{"compound": "fcc Au (111)/rhombohedral RbTmS2 (0001) interface, fit 2", "method": "r2SCAN+rVV10", "shortest distance across [Å]": 3.45, "interface dipole [eV]": 3.46}
{"compound": "Fm-3m ZrB12(100) on Pnma GeS(001), fit 3", "method": "r2SCAN+rVV10", "shortest distance across [Å]": 1.91, "interface dipole [eV]": -0.517}
{"compound": "cubic HfRu (100)/orthorhombic antiperovskite Sr3SiO (010) interface", "method": "r2SCAN+rVV10", "shortest distance across [Å]": 2.05, "interface dipole [eV]": 1.38}
{"compound": "Fm-3m Cu(100) on Pnma Sr2Si(001)", "method": "r2SCAN+rVV10", "shortest distance across [Å]": 2.44, "interface dipole [eV]": 2.45}